Zr on W's site beside O on Se's site in free-standing monolayer 2H-WSe2 by r2SCAN+rVV10 -> preferred charge state when the Fermi level lies at the middle of the band gap -1 e
CN at an sulfur site in freestanding monolayer 2H-WS$_2$ by rev-vdW-DF2 -> preferred charge state when the Fermi level lies at the middle of the band gap 0.00 e
free-standing 2H-MoS$_2$ monolayer containing Ru_Mo beside V_S by rev-vdW-DF2 -> preferred charge state when the Fermi level lies at the middle of the band gap 0.00 e